cubic PtMn3 (Pm-3m), Co_Mn center, 1 in 24 by DFT-r2SCAN → density of states within about 0.4 eV of the Fermi energy 1.009 states/eV per atom, spin polarization P close to the Fermi level 10.78 %, maximum spin magnetic moment on a single atom 3.459 μ_B
CaPt2AlSi (P4/nmm), (100) surface, 16.5 Å film by N12 → density of states within about 0.2 eV of the Fermi energy 0.511 states/eV per atom
FeCo2Ga (Fm-3m), Na substituting for Fe, 1 in 8 by DFT-PBEsol (remark: doubtful: the average over energy may be far from the value at the Fermi level itself, and can even change the other way) → density of states within about 0.4 eV of the Fermi energy 0.525 states/eV per atom, spin polarization P close to the Fermi level 0.48 %
Ca2PtPd (P4/mmm) by DFT-r2SCAN → density of states within about 0.4 eV of the Fermi energy 0.280 states/eV per atom
rhombohedral GaCo8Mn4Si3 (R-3m), V_Co[0] center (site 3 of 4), 48-atom cell by BEEF-vdW → density of states within about 0.4 eV of the Fermi energy 0.431 states/eV per atom, spin polarization P close to the Fermi level 71.20 %, total spin moment per cell 54.01 μ_B, maximum spin magnetic moment on a single atom 2.966 μ_B
tetragonal potassium manganese trichloride (KMnCl3) (P4/mbm), (101) slab, 8.1 Å film by DFT-PBEsol (remark: not the ground state) → E_surf 0.2 J/m^2
BaSrCdPBi (Cmc21) by PBEsol+D3 (remark: doubtful: it includes the strain energy of another functional's geometry) → ΔE_f -0.9 eV/atom
Ba2MgBi2 (Cmc21), (100) surface, 7.5 Å film by PET-MAD-S 1.6 (machine-learned potential) → E_surf 0.7 J/m^2
Sn3Ge4Si5 (Cm), neutral Si vacancy (next to 1 Ge and 3 Sn), 24-atom cell, from the pure elements by PET-OMAD-S (machine-learned potential) → formation energy 1.1 eV
CaRu2O6 (P-31m) by SevenNet-0 (machine-learned potential) → stiffness matrix element C44 28.28 GPa, Hill-averaged Poisson ratio 0.370, polycrystalline longitudinal elastic wave velocity v_l 5.198 km s⁻¹, polycrystalline transverse sound velocity 2.361 km s⁻¹, Debye temperature derived from elastic moduli 336.1 K
orthorhombic Ga2ZnAuCa (Imm2), V_Ga[0] center (5-fold site), 25-atom cell, from the pure elements by WC (remark: doubtful: it includes the strain energy of another functional's geometry) → formation energy 1.4 eV
hexagonal InZnLa (P6_3mc), Hg_In center, 1 in 8 by r2SCAN+SOC (remark: doubtful: it includes the strain energy of another functional's geometry) → substitution energy 0.3 eV
tetragonal zirconium(IV) silicate (ZrSiO4) (I4_1/amd), Ga_Zr center, 1 in 6 by r2SCAN+rVV10 (remark: doubtful: it includes the strain energy of another functional's geometry) → substitution energy 9.5 eV
La2Zn5Sn (P21/m), Ba substituting for La (15-fold site), 1 in 8 by DFT-HSE06 (remark: doubtful: it includes the strain energy of another functional's geometry) → substitution energy 1.5 eV
Ta5As2P3 (P-6m2), neutral Ta vacancy (site 3 of 3), 30-atom cell by DFT-r2SCAN → density of states within about 0.4 eV of the Fermi energy 0.444 states/eV per atom
trigonal Nb2CSe2 (P-3m1) by DFT (LDA) → density of states within about 0.2 eV of the Fermi energy 0.209 states/eV per atom
RaSr2NiO5 (Immm) by DFT-PBEsol → lattice constant a 3.854 Å, unit cell dimension b 5.909 Å, c-axis length 11.42 Å, density 6.898 g/cc, avg. NN distance r_NN 2.147 Å, mean nearest-neighbour (NN) distance of nickel for a coordination number of 6 1.935 Å
hexagonal CuMgP(11-20) (P6_3mc), 11.8 Å film by DFT-HSE06 → ionization potential (IP) 4.0 eV
Ti2MnFePt2Al2 (P-4m2), Ag substituting for Fe, 1 in 4 by DFT-PBEsol (remark: doubtful) → density of states within about 0.4 eV of the Fermi energy 0.529 states/eV per atom, spin polarization P close to the Fermi level 4.22 %, total spin moment per cell 2.105 μ_B, maximum spin magnetic moment on a single atom 1.465 μ_B
merenskyite (palladium ditelluride), Au_Pd center, 1 in 9 by DFT-PBEsol → substitution energy 0.9 eV
trigonal Sn8Cu5Au3 (P-3m1), Cu_Au[0] center (site 1 of 2), 48-atom cell by r2SCAN+SOC → density of states within about 0.4 eV of the Fermi energy 0.327 states/eV per atom
AlMn2Si, thin (100)-oriented layer, about 8 Å thick (on the ordered crystal's own axes), with In for the outermost Al by DFT-HSE06 → density of states within about 0.2 eV of the Fermi energy 0.298 states/eV per atom, spin polarization P close to the Fermi level -13.12 %, maximum spin magnetic moment on a single atom 3.623 μ_B
NbCo4Al5 (P4/mmm), (110) surface, 6.0 Å film by DFT-PBEsol → E_surf 2.4 J/m^2
tetragonal Pt2Rh5(101) (I4/mmm), 8.0 Å film by DFT-HSE06 (remark: doubtful: it includes the strain energy of another functional's geometry) → E_surf 2.4 J/m^2